* elpasolite dipotassium sodium hexafluoroaluminate (110), 5.7 Å film: PBEsol surface energy 0.49 J/m^2
* ordered AlAs0.5Sb0.5 (11-20) (No. 160), 10.6 Å film: PBEsol (remark: doubtful: it includes the strain energy of another functional's geometry) surface energy 0.64 J/m^2
* NaI (Fm-3m), (001) surface, 12.8 Å film: PBEsol surface energy 0.12 J/m^2
* wurtzite MgTe (P63mc), (10-10) surface, 4.0 Å film: SCAN (remark: doubtful: it includes the strain energy of another functional's geometry) surface energy 0.31 J/m^2
* GaInO3 (0001) (No. 148), 18.8 Å film: PBEsol surface energy 1.18 J/m^2
* ordered Zr0.5Ti0.5Si (010) (No. 26), 10.4 Å film: RPBE (remark: doubtful: it includes the strain energy of another functional's geometry) surface energy 2.19 J/m^2
* GeHfSiTi (010) (No. 6), 5.5 Å film: MACE-MPA-0 (machine-learned potential) surface energy 1.65 J/m^2
* yttrium orthoaluminate (11-20) (No. 167), 5.3 Å film: WC (remark: doubtful: it includes the strain energy of another functional's geometry) surface energy 1.47 J/m^2
* GeSi3C3Sn (R3m), (11-20) surface, 8.4 Å film: PBEsol surface energy 1.12 J/m^2
* BaSnF6 (R-3), (11-20) surface, 7.6 Å film: PET-OMat-S (machine-learned potential) surface energy 0.16 J/m^2
* zinc-blende gallium(III) nitride (110) (No. 216), 11.3 Å film: Stillinger-Weber (force field) surface energy 2.42 J/m^2
* Mo3Nb2 (110) (No. 12), 12.7 Å film: WC (remark: doubtful: it includes the strain energy of another functional's geometry) surface energy 3.15 J/m^2
* alpha-lead(II) fluoride (010), 5.8 Å film: PBE (remark: doubtful: it includes the strain energy of another functional's geometry) surface energy 0.44 J/m^2
* A-type lutetia (0001), 17.2 Å film: PBEsol surface energy 0.87 J/m^2
* OsZr (110) (No. 221), 9.3 Å film: PET-MAD-S 1.6 (machine-learned potential) surface energy 2.61 J/m^2
* ScCoSi (Pnma), (010) surface, 6.0 Å film: PBE surface energy 2.03 J/m^2